First-principles data

orthorhombic Ta3W (Immm, #71) | DFT (r2SCAN) | bulk modulus K 227 GPa
TaFe3 (Fm-3m) | DFT (PBEsol) | bulk modulus K 240 GPa
monoclinic Cs2BaZn2S4 (C2/m, #12) | SevenNet-0+D3(BJ) (machine-learned potential) | bulk modulus K 24 GPa
tetragonal FrMnAs (P4/nmm, #129) | DFT (PBEsol) | bulk modulus K 7 GPa
rhombohedral GeSi8C (R3m, #160) | PET-OMat-S (machine-learned potential) | bulk modulus K 90 GPa
Lu2Ir5B4 (Fmmm) | DFT (PBEsol) | bulk modulus K 236 GPa
trigonal MoCr3Al2C2 (P3m1, #156) | hybrid DFT (HSE06) | bulk modulus K 219 GPa
orthorhombic ordered Ta0.25Nb0.75W0.5Mo1.5 (Immm, #71) | SevenNet-0 (machine-learned potential) | bulk modulus K 246 GPa
orthorhombic Ta7W5 (Cmmm, #65) | EAM (force field) | bulk modulus K 234 GPa
orthorhombic ZnAsP (I212121, #24) | PET-OMat-S (machine-learned potential) | bulk modulus K 48 GPa
tetragonal TaWNb2Si4As4 (I4mm, #107), using the TaWNb2Si4P4 cell parameters | PET-OMat-S (machine-learned potential) | bulk modulus K 215 GPa
tetragonal MgScZr (I4mm, #107) | MACE-MPA-0 (machine-learned potential) | bulk modulus K 60 GPa
tetragonal TiFe2Cd (P4/mmm, #123) | DFT (r2SCAN) (remark: doubtful: it relaxed to a cell whose proportions differ from the given one's by over 8%) | bulk modulus K 110 GPa
monoclinic Gd4SnPTe2 (P2/m, #10) | SevenNet-0 (machine-learned potential) | bulk modulus K 63 GPa
trigonal Rb2Sn2AsBi (P3m1, #156) | DFT (PBEsol) | bulk modulus K 24 GPa
HgZn3S2Te2 (R3m) | Stillinger-Weber (force field) | bulk modulus K 87 GPa
tetragonal IrNi2Si6 (I4/mmm, #139) | MACE-MPA-0 (machine-learned potential) | bulk modulus K 173 GPa
tetragonal ScTe4 (P4/mcc, #124) | DFT (r2SCAN) | bulk modulus K 25 GPa
orthorhombic PbMgSn2S4 (Cmmm, #65) | MACE-MPA-0 (machine-learned potential) | bulk modulus K 57 GPa
cubic NiHg3 (Pm-3m, #221) | DFT (PBEsol) | bulk modulus K 100 GPa
orthorhombic Ba2CdP2 (Cmc21, #36) | PET-MAD-S 1.6 (machine-learned potential) | bulk modulus K 42 GPa
hexagonal HfRuGe (P-6m2, #187), using the NbRuGe cell parameters | PET-OMAD-S (machine-learned potential) | bulk modulus K 234 GPa
rhombohedral Ca2BiI (R-3m, #166) | DFT (r2SCAN) | bulk modulus K 26 GPa
monoclinic InAl5P5Sb (Cm, #8) | MACE-MPA-0 (machine-learned potential) | bulk modulus K 84 GPa
Nb2Ni7 (C2/m) | MACE-MPA-0 (machine-learned potential) | bulk modulus K 228 GPa
cubic Rh7Tl (Fm-3m, #225) | DFT (PBEsol) | bulk modulus K 255 GPa
tetragonal ordered Cd0.2Hg0.8Se (I-4, #82) | DFT (PBEsol) | bulk modulus K 52 GPa
rhombohedral Nb2CSe2 (R-3m, #166), R-3m starting geometry | HSE06+D3(BJ) | bulk modulus K 90 GPa
BaAuZn2Pb (I4mm), on the lattice of BaAuZn2Ge | MACE-MPA-0 (machine-learned potential) | bulk modulus K 91 GPa
triclinic C10H8Br2F2N2Pd (P-1, #2) | rVV10 | bulk modulus K 14 GPa
orthorhombic BaHg2 (Imma, #74) | DFT (PBEsol) | bulk modulus K 36 GPa
MgCd2F6 (P-31m), on the lattice of MgZn2F6 | DFT (PBEsol) | bulk modulus K 175 GPa